Calculated properties

At the r²SCAN level, CaNiS2 (space group Cmcm) shows a ΔHf of -1.31 eV per atom.

At the r2SCAN+SOC level, CN2TiV2 (space group I4mm) shows a ΔHf of -1.24 eV per atom.

At the HSE06 level, Ta2VGeSi5 (space group C2) (remark: doubtful: it includes the strain energy of another functional's geometry) shows a ΔHf of -0.46 eV per atom.

According to PBEsol, HfN6Ti5 (space group P-3m1) has a ΔHf of -1.90 eV per atom.

At the HSE06 level, AsCaMoO6 (space group P312) shows a ΔHf of -1.99 eV per atom.

According to SCAN+rVV10, Ge4LuTa (space group Amm2) has a ΔHf of -0.39 eV per atom.

According to MS-B86bl, C2Nb3VZn2 (space group P3m1) (remark: doubtful: it includes the strain energy of another functional's geometry) has a ΔHf of -0.38 eV per atom.

According to PET-OMat-S (machine-learned potential), Nb2Ni2RuTi (space group I4/mmm) has a ΔHf of -0.26 eV per atom.

According to SevenNet-0 (machine-learned potential), Ag5Pb (space group R32) has a ΔHf of 0.05 eV per atom.

According to PBEsol, HgZn4Se4Te (space group Imm2) has a ΔHf of -0.52 eV per atom.

According to rev-vdW-DF2, RaGa2Br6 (space group R3) (remark: doubtful: it includes the strain energy of another functional's geometry) has a ΔHf of -1.43 eV per atom.

At the HSE06 level, Al3NiRu2 (space group Cmmm) (remark: doubtful: it includes the strain energy of another functional's geometry) shows a ΔHf of -0.92 eV per atom.

In experiments on La2Se3 (cubic, I-43d), the formation enthalpy is -933 kJ/mol (298 K). At the HSE06 level, La2Se3 (space group C2/m) (remark: doubtful: it includes the strain energy of another functional's geometry) shows a ΔHf of -2.23 eV per atom.

At the PET-OMAD-S (machine-learned potential) level, Nb4V (space group R-3m) shows a ΔHf of 0.04 eV per atom.

According to LAK, AuCa2CuO4 (space group P4/mmm) (remark: doubtful: it includes the strain energy of another functional's geometry) has a ΔHf of -1.85 eV per atom.

At the r²SCAN level, As3In8PSb4 (space group R3m) shows a ΔHf of -0.28 eV per atom.